Simulation summary

Q: What does DFT-HSE06 give for the (Zr_{Hf} + O_{i}) complex in monoclinic hafnium oxide (charge +1, spin 1/2, about C1 symmetry, nucleus: O with 3 Hf at 2.05 to 2.13 Å and 1 O at 2.29 Å, 2.29 Å from the atom with the most spin) (remark: this charge is never the stable one)?
A: The principal component of A(¹⁷O) with the smallest absolute value is -5.83 MHz, the ¹⁷O HFC principal value Aii (second largest in magnitude) is -6.24 MHz, the principal component of A(¹⁷O) with the largest absolute value is -59.1 MHz and the core-polarization contribution to the ¹⁷O isotropic hyperfine coupling constant is 14.9 MHz.